| formula | symmetry | case | theory | remark | result |
|---|---|---|---|---|---|
| Si(100)-(2×1), with one F on each dimer atom | - | C atom (in CF2; bonded to 2 F, and to 2 Si of the surface) of reacted CF2 (inserted into a surface Si-Si bond), coverage 0.85 per nm² | PBEsol ΔSCF on r2SCAN+rVV10 geometries | not checked against measurements; other products may be lower | core-level C 1s binding-energy shift (relative to C bonded to 2 F in gaseous CF2) -4.52 eV |
| the aqueous cleavage of the Sc-O bond of ScF2(H2O)-OSc(OH)2(H2O) (a cluster model of Sc2O3) by acid hydrolysis with H3O⁺ | - | 3 further explicit waters, etchant at 1 mol/L, hydrolysis | LC-ωPBE-D3(BJ)/SMD//B3LYP-D4 | this method missed its lab check; the change with temperature is unreliable; the metal has fewer neighbors than in many solids, so may react far more easily than its film; the metal may hold too few waters; ωB97M-V's barriers on metals are below measured ones; forms with a further bridge, which can be much lower, were left out | log10 of the Eyring rate per bond in s⁻¹ (80 °C, 1 mol/L of etchant) 5.7; log10 of the Eyring rate per bond in s⁻¹ (160 °C, 1 mol/L of etchant) 7.0 |
| monoclinic HfO2 | P21/c | Tc on Hf's site, charge -2, spin 1/2, about C1 symmetry, nucleus: Hf with 7 O at 2.03 to 2.27 Å, 3.13 Å from the atom with the most spin | r2SCAN on HSE06 geometries | - | net spin on the atom (in its Voronoi cell) 0.000 electrons |
| Sn diffusion in bulk Ir | - | - | DFT-PBEsol | the same calculation in r2SCAN missed its lab check | activation energy including any defect formation 4.21 eV |
| beta-Ga₂O₃ | No. 12 | S_O-Fe_Ga complex, charge +2, spin 5/2, on the O site with 3 Ga at a mean 1.91 Å and the Ga site with 6 O at a mean 2.00 Å, about C1 symmetry, nucleus: O with 3 Ga at 1.89 to 2.07 Å and 1 Fe at 2.10 Å, 2.1 Å from the atom with the most spin | r2SCAN on HSE06 geometries | - | quadrupole coupling eQVzz/h of ¹⁷O -2.18 MHz; net spin on the atom (in its Voronoi cell) 0.082 electrons |
| ordered Hf₀.₅Zr₀.₅O₂ | No. 7 | Hᵢ-F_O complex, O site, 1 Hf + 2 Zr neighbours at a mean 2.11 Å, net moment 1 μB at charge -1 and 0 μB at charge -2 | DD-r2SCAN | one charge is never the lowest (negative U); such values missed their lab check | relaxation energy (charge -1, from the geometry of charge -2) 1.35 eV |
| RuCl₄* → RuCl₃* + Cl* on Ru(0001) already carrying 9.8 × 10¹⁴ O adatoms/cm² | - | 1.02 nm² of surface per periodic cell | harmonic transition-state theory on rev-vdW-DF2 | this method missed its lab check on clean surfaces' barriers; may be too fast, as any rise to the separated fragments isn't counted | log10 of the forward rate constant in s⁻¹ (200 °C) 8.8; log10 of the forward rate constant in s⁻¹ (300 °C) 9.6; log10 of the forward rate constant in s⁻¹ (400 °C) 10.2; log10 of the reaction probability per collision from the gas (300 °C, if the layer doesn't block it) 0.0 |
| Ta4N5 | I4/m | interstitial Cr | PBEsol on r2SCAN geometries | not checked against measurements | solution energy (against bulk Cr) 1.34 eV |